Calculated properties

Within r²SCAN+SOC, a C-on-N substitution (C_N) (site 3 of 4) in N7 Nb1 Ti2 Zr4 (R-3m) (x_C = 14.3%) is found to have a density of states within about 0.4 eV of the Fermi level of 0.360 states/eV per atom.
Within LDA, C7 Hf6 Nb1 (R-3m) is found to have a density of states within about 0.4 eV of the Fermi level of 0.203 states/eV per atom.
A neutral Ta-on-Al antisite (next to 8 Ru) in Ta2Ru3IrAl2 (P4mm) (32-atom cell) was studied in r2SCAN, where its density of states within about 0.4 eV of the Fermi level equals 0.583 states/eV per atom.
Within PBEsol, a Sb-on-vanadium substitution (Sb_V) in CsCl-type VRu (1 out of 16) is found to have a density of states within about 0.4 eV of the Fermi level of 1.424 states/eV per atom, a spin polarisation near the Fermi level of 23.93 %, a net spin moment of the cell of 8.143 μB and a largest spin moment on one atom of 0.638 μB.
Fe1 Ge1 Mg2 Rh4 (P4/mmm) was studied in r2SCAN, where its density of states within about 0.4 eV of the Fermi level equals 0.238 states/eV per atom, its spin polarisation near the Fermi level equals -0.91 % and its largest spin moment on one atom equals 3.538 μB.
Within r²SCAN+D3(BJ)-ATM, ordered Ti2ZnAl1.5Ga1.5 (Cm) is found to have a density of states within about 0.4 eV of the Fermi level of 0.428 states/eV per atom.
Within r2SCAN, a Ba-on-Sr substitution (Ba_Sr) in Al9 Ca1 Sr2 (R-3m) (1 out of 8) is found to have a density of states within about 0.4 eV of the Fermi level of 0.375 states/eV per atom.
Al3 Ga1 La3 (P-1) was studied in PBEsol (remark: doubtful: the cells may differ in a second way, such as a distortion that only some of them made, so their differences needn't come from the stated change), where its density of states within about 0.4 eV of the Fermi level equals 0.607 states/eV per atom.
Within LDA, Mo3Ru (Pm-3n) is found to have a density of states within about 0.4 eV of the Fermi level of 1.101 states/eV per atom.
Within optB88-vdW, a Cu-on-Pd substitution (Cu_Pd) in Pd2 Pt5 Y1 (Pbam) (1 out of 8) is found to have a density of states within about 0.4 eV of the Fermi level of 0.991 states/eV per atom.
A neutral Nb interstitial (Nb_i) in ordered TiTa0.5Nb0.5C (P3m1) (48-site supercell) was studied in PBEsol, where its density of states within about 0.4 eV of the Fermi level equals 0.663 states/eV per atom.
A vanadium-on-Ge substitution in Ge2 Hf3 (P4/mbm) (1 out of 12) was studied in r²SCAN+SOC, where its density of states within about 0.4 eV of the Fermi level equals 0.611 states/eV per atom.
ordered LaZn2In0.5Ga0.5 (Pmm2) was studied in r2SCAN, where its density of states within about 0.4 eV of the Fermi level equals 0.401 states/eV per atom and its energy of mixing from LaZn2In and LaZn2Ga in the Pmma structure equals 11.40 meV/atom.
As4 Te3 (C2/m) was studied in rev-vdW-DF2, where its density of states within about 0.4 eV of the Fermi level equals 0.208 states/eV per atom.
Ag substituting for In in LaInAl (P31m) (1 in 9) was studied in r²SCAN+SOC, where its density of states within about 0.4 eV of the Fermi level equals 0.559 states/eV per atom.
Within PBEsol, a Ge-on-P substitution (Ge_P) (site 2 of 2) in ordered LaP0.75Sb0.25 (Pmmm) (1 out of 12) is found to have a density of states within about 0.4 eV of the Fermi level of 0.353 states/eV per atom.
Within WC, Y substituting for Sr in Sr4SbAs (P4/mmm) (1 in 16) is found to have a density of states within about 0.4 eV of the Fermi level of 0.862 states/eV per atom.
Hf4Nb3C7 (C2/m) was studied in rev-vdW-DF2, where its density of states within about 0.4 eV of the Fermi level equals 0.281 states/eV per atom.
Within r2SCAN, rhombohedral lanthanum ferrite (R-3c) is found to have a density of states within about 0.4 eV of the Fermi level of 0.188 states/eV per atom, a spin polarisation near the Fermi level of -29.57 % and a largest spin moment on one atom of 4.040 μB. As measured, LaFeO3 (Pnma) has an ordered moment of 4.6 μB (for Fe).
Ca2Cu4ZnSi3 (P-4m2) was studied in PBEsol, where its density of states within about 0.4 eV of the Fermi level equals 0.397 states/eV per atom.
Within HISS, a neutral Hf vacancy (V_Hf) (5-fold site) in Hf1 S3 Sn1 Te1 (Cm) (24-site supercell) is found to have a density of states within about 0.4 eV of the Fermi level of 0.024 states/eV per atom.
Within optB88-vdW, Pd1 Pt11 Te6 (P1) (two solute atoms near each other) is found to have a density of states within about 0.4 eV of the Fermi level of 0.464 states/eV per atom.
Ta8CuAuAl2 (P422) was studied in PBEsol, where its density of states within about 0.4 eV of the Fermi level equals 0.695 states/eV per atom.
Ti2CuAl2 (Fmm2) was studied in SOGGA11, where its density of states within about 0.4 eV of the Fermi level equals 0.706 states/eV per atom.
Within BEEF-vdW, neutral Sc on the La site (Sc_La) in La3 Sc1 Se8 Y3 (R-3m) (30-site supercell) is found to have a density of states within about 0.4 eV of the Fermi level of 0.614 states/eV per atom.
Within WC, neutral Ti on the Zr site (Ti_Zr) in ordered Zr0.5Ti0.5NbN2 (P3m1) (32-site supercell) is found to have a density of states within about 0.4 eV of the Fermi level of 0.350 states/eV per atom.
Within PBEsol, Ru1 Ta5 (P4/mmm) is found to have a density of states within about 0.4 eV of the Fermi level of 0.760 states/eV per atom.
Within OFR2, a Bi-on-Sn substitution (Bi_Sn) (site 2 of 2) in Ca1 La1 Ru2 Sn2 (P4mm) (1 out of 8) is found to have a density of states within about 0.4 eV of the Fermi level of 0.591 states/eV per atom.
Cr1 Fe1 Mo1 (Cmmm) was studied in SCAN+rVV10 (remark: doubtful), where its density of states within about 0.4 eV of the Fermi level equals 0.622 states/eV per atom, its spin polarisation near the Fermi level equals 11.63 % and its largest spin moment on one atom equals 2.758 μB.
Within LDA, Al1 As3 In5 Sb3 (Amm2) is found to have a density of states within about 0.4 eV of the Fermi level of 0.372 states/eV per atom.
A neutral Y interstitial (Y_i) in Pt2 Rh1 Y1 (P4/mmm) (32-site supercell) was studied in PBEsol (remark: doubtful: the cell, or its vacuum, may be too small for this result), where its density of states within about 0.4 eV of the Fermi level equals 0.740 states/eV per atom.
A Pb-on-Mo substitution (Pb_Mo) in Cr3Si-type trimolybdenum silicide (1 out of 24) was studied in mBEEF (remark: doubtful: the average over energy may be far from the value at the Fermi level itself, and can even change the other way), where its density of states within about 0.4 eV of the Fermi level equals 0.519 states/eV per atom.